Computed values

GFN1-xTB (tight binding) predicts that AsGaIn3P3 (space group R3m) (+2% (0001) biaxial strain) has an energy difference ΔE with respect to the unstrained lattice of 7.120 meV/atom and a mean in-plane stress σ_∥ (positive = tensile) of 2.168 GPa.

DFT-PBE predicts that a freestanding sheet of AsSbSeTe2 (in-plane strain: +3%, biaxial) (remark: without LO-TO splitting) has a highest-frequency Γ mode without LO–TO splitting of 186 cm⁻¹.

TPSS gives LiO2Sb (space group Pmma) ((001) plane strained biaxially by +3%, remaining dimensions unchanged) a calculated band gap E_g of 1.67 eV.

HSE06@PBE predicts that GeSiO4 (space group C2) has a calculated minimum vertical band gap of 5.807 eV.